- HfSnSe₃Te in Cm, #8, sheet, 2 monolayers: PBE+D3(BJ) density of states within about 0.2 eV of the Fermi level 0.215 states/eV per atom
- Ti₂GaAl in Pmmm, #47: r²SCAN density of states within about 0.2 eV of the Fermi level 0.711 states/eV per atom
- LiZn(110) in Pm-3m, #221, 4.3 Å thick: PBEsol density of states within about 0.2 eV of the Fermi level 0.569 states/eV per atom
- In(10-10) in P6₃/mmc, #194, 8.7 Å thick: revPBE+D3(BJ) density of states within about 0.2 eV of the Fermi level 0.484 states/eV per atom
- 1T-PtSSe, sheet, 4 monolayers: LDA (VWN) (remark: doubtful) density of states within about 0.2 eV of the Fermi level 0.165 states/eV per atom
- Fe₂Co₂PtNi(110) in P4/mmm, #123, 8.2 Å thick: PBE (remark: doubtful) density of states within about 0.2 eV of the Fermi level 0.877 states/eV per atom, spin polarisation near the Fermi level -71.48 %
- Cu3Al in Pmmn, (001) surface, 13.7 Å film: LDA density of states within about 0.2 eV of the Fermi level 0.301 states/eV per atom
- Pb₃GeSn₂(010) in Imm2, #44, 7.0 Å thick: PBEsol+D3(BJ) density of states within about 0.2 eV of the Fermi level 0.618 states/eV per atom
- TaSeS in R3m, #160, sheet, thickness 1 layer: PBE+D3(BJ) density of states within about 0.2 eV of the Fermi level 0.795 states/eV per atom
- RhPt(101) in P4/mmm, #123, 20.3 Å thick: PBE density of states within about 0.2 eV of the Fermi level 1.898 states/eV per atom
- TaNbAsP(11-20) in P3m1, #156, 6.7 Å thick: PBE (remark: doubtful) density of states within about 0.2 eV of the Fermi level 0.430 states/eV per atom
- WIrO4 in Cmmm: PBE density of states within about 0.2 eV of the Fermi level 0.277 states/eV per atom